| crystal | space group | case | theory | remark | cell volume per atom [Å3/atom] |
|---|---|---|---|---|---|
| wurtzite aluminum phosphide | - | +1.6% isotropic strain within the (0001) plane | r²SCAN | - | 21.0 |
| LaMnSi | P4/nmm | - | GGA-PBEsol | - | 19.7 |
| indium titanium fluoride In$_2$TiF$_6$ | C2/m, no. 12 | - | r²SCAN | doubtful: it relaxed to a cell whose proportions differ from the given one's by over 8% | 18.0 |
| HgGa2S2Se2 | C2 | - | r²SCAN | - | 24.5 |
| BaB$_2$GeO$_6$ | R$\bar{3}$, no. 148 | -1.5% axial strain in the [0001] direction | GGA-PBEsol | - | 11.6 |
| Sc$_2$AsN | P4/mmm, no. 123 | - | GGA-PBEsol | - | 15.7 |
| strontium gallium silicide SrGa$_3$Si | I4mm, no. 107 | - | GGA-PBEsol | doubtful: two programs disagree under PBEsol | 20.3 |
| SnPbSSe | R3m, no. 160 | at a pressure of 2 GPa | optB86b-vdW | - | 25.8 |
| intermetallic IrNi$_5$ | Cmmm, no. 65 | -1.5% isotropic strain within the (010) plane | SevenNet-l3i5 (machine-learned potential) | - | 11.3 |
| In$_4$PAsSb$_2$ | Pmm2, no. 25 | at a pressure of 3 GPa | r²SCAN | - | 29.4 |
| B1 barium oxide | - | +2.4% isotropic strain within the (001) plane | rigid-ion Morse (force field) | - | 21.7 |
| indium gallium aluminum antimonide InGaAlSb$_3$ | Cmc2$_1$, no. 36 | - | LDA | - | 29.9 |